Simulation summary

## TiRuIrAl [F-43m]
r2SCAN results
average volume per atom: 14 Å³ per atom

## B2NP [Pmn21]
PBEsol results
average volume per atom: 9 Å³ per atom

## GaB4As5 [Cm]
r2SCAN results
average volume per atom: 15 Å³ per atom

## BeZn3Se4 [Pm]
PBEsol results
average volume per atom: 21 Å³ per atom

## Ca2Au3Ga [Cm]
BEEF-vdW results
average volume per atom: 23 Å³ per atom

## CrRh4CuGa2 [P4/mmm]
PBEsol results
average volume per atom: 13 Å³ per atom

## In4GaP2Sb3 [R3m], (0001) biaxial strain, ε = +2%
HSE06 results
average volume per atom: 31 Å³ per atom

## TaAlSn [Imma]
r2SCAN-L results
average volume per atom: 23 Å³ per atom